DFT results

Task: estimate the SevenNet-l3i5 (machine-learned potential) result for Co4Cu3Ni (Immm, no. 71).
Answer: bulk elastic modulus 223 GPa

Q: What does SevenNet-0 (machine-learned potential) give for Mg4ZnS4Se (R3m)?
A: The lowest zone-centre optic mode frequency (negative when imaginary) is 45.10 cm-1.

Q: What does B3LYP+SOC give for Sb2Se2Te (R-3m, no. 166) (uniaxially strained by +2% along [0001])?
A: The calculated energy gap is 1.10 eV.

Task: estimate the DFT-LDA result for Sr2FeO4 (I4/mmm, no. 139) (up-up-down-down spin configuration) (remark: doubtful).
Answer: energy relative to the FM-initialized state 142.6 meV per Fe atom

Q: What does PET-OMat-S (machine-learned potential) give for NpTe (Fm-3m)?
A: The Hill shear modulus is 15.65 GPa, the E_Hill is 43.15 GPa, the C11 is 151.9 GPa, the C12 is 12.88 GPa, the C44 is 1.56 GPa and the Poisson's ratio (Voigt–Reuss–Hill average) is 0.379.

Q: What does r2SCAN meta-GGA give for Ag7Zr6F31 (R-3, no. 148) (uniaxially strained by -1% along [11-20])?
A: The E(ε) − E(0) is 0.344 meV per atom and the σ_uniaxial (tensile > 0) is -0.876 GPa.

Q: What does MACE-MPA-0 (machine-learned potential) give for Mn3Rh (P-4m2, no. 115) (strained +5.4% in shear between [001] and [110])?
A: The E(ε) − E(0) is 15.15 meV per atom and the tangential stress is 7.052 GPa.

Q: What does HSE06 hybrid DFT give for InAl5As5Sb (Cm, no. 8) (using the InAl5P5Sb cell parameters)?
A: The calculated energy gap is 1.47 eV.

Q: What does GGA-PBEsol give for Ge4Sn4S2Te5Se (P2/m, no. 10) (biaxial ε∥ = +1.5%, (001) plane)?
A: The E(ε) − E(0) is 2.787 meV per atom and the average in-plane normal stress (+ tensile, − compressive) is 1.196 GPa.

Task: estimate the r2SCAN meta-GGA result for TiRu6Si5 (Cmmm, no. 65) (uniaxially strained by +1% along [010], zero transverse strain).
Answer: DOS near EF (about ±0.4 eV) 0.169 states/eV per atom, E(ε) − E(0) 1.677 meV per atom and σ_uniaxial (tensile > 0) 4.177 GPa

Task: estimate the DFT-LDA result for C4H12Si (Pnma) (at 8 GPa).
Answer: conduction-band effective mass 0.59 m_e

Q: What does r2SCAN meta-GGA give for Cs2CaZn2Te4 (C2/m, no. 12)?
A: The enthalpy of formation is -1.16 eV atom⁻¹.

Task: estimate the LC-ωPBE result for MgCd6ZnS8 (P-42m, no. 111).
Answer: calculated minimum direct band gap 7.475 eV

Task: estimate the PBEsol+DMFT result for VFe2Sn3 (Cmmm, no. 65).
Answer: max. long-lived d moment (PM state) 1.823 μ_B and max. d-shell μ_inst 2.321 μ_B

Task: estimate the vdW-DF3-opt2 result for TlGeS3 (P-31m, no. 162).
Answer: V/N 23.3 Å³/atom

Task: estimate the GGA-PBEsol result for Sr2Ru2CP2 (C2/m) (on the lattice of Sr2Fe2CP2).
Answer: DOS near EF (about ±0.2 eV) 0.461 states/eV per atom